## orthorhombic Nb3Ru6MnFe2 (space group #71)
GGA-PBEsol results
bulk elastic modulus: 242 GPa

## orthorhombic NiZnSi (space group #74)
PET-OMat-S (machine-learned potential) results
bulk elastic modulus: 119 GPa